DFT results

r2SCAN predicts that Au5SnSb2 (space group #11) has an unscreened plasma frequency of 4.23 eV, a Fermi-surface rms average of vF of 6.72 ×10⁵ m/s, an electrical resistivity times electron MFP of 19.7 ×10⁻¹⁶ Ω m², an ωp,min of 4.00 eV, a maximum plasma frequency of 4.59 eV and a resistivity–mean free path product along the best axis of 17.2 ×10⁻¹⁶ Ω m². r2SCAN gives Sc2Rh5P2 (space group #123) a volume per atom of 14.9 Å³/atom. r2SCAN gives MgAu3Zn3 (space group #148) a ⟨ε2^inter⟩ (800–2500 nm) of 42. r2SCAN+rVV10 predicts that Cs6Au3ClF2 (space group #12) has a formation energy of -1.44 eV atom⁻¹.